DFT results

compound, symmetry, theory, remark, result, lab value
MgV10Cu7 (001), C2/m, r2SCAN meta-GGA, -, work function 3.72 eV, -
Zn4Be12PoSe15, Cm, r²SCANh, with spin-orbit coupling, energy above competing phases 62 meV/atom, -
LaSc(BO3)2, P21, r2SCAN meta-GGA, -, magnetic moment 0.00 μB/atom, -
MgCd3S4, Pmn21, HSE06 hybrid DFT, -, calculated band gap 2.79 eV, -
Cs7MgTe5F23, P-1, DD-RSH-CAM, -, calculated band gap by DD-RSH-CAM 4.93 eV, -
MgSi7P2, I-4m2, r2SCAN meta-GGA, -, shear modulus 52 GPa; Young's modulus 131 GPa, -
Sr2MnSbO6, I4/m, r²SCAN+U, -, shear modulus 77 GPa; Young's modulus 197 GPa, -
zinc-blende AlAs, F-43m, HSE06 hybrid DFT, -, formation energy -0.61 eV/atom, formation enthalpy = -116.3 kJ/mol (298.15 K)